crystal	space group	case	method	magnetic moment [Bohr magnetons per atom]
NiPt(001) surface	I41/amd	t_film = 9.5 Å	r2SCAN	0.69
MnPd2Pt2Zn3	Pmmm	-	r2SCAN+rVV10	0.58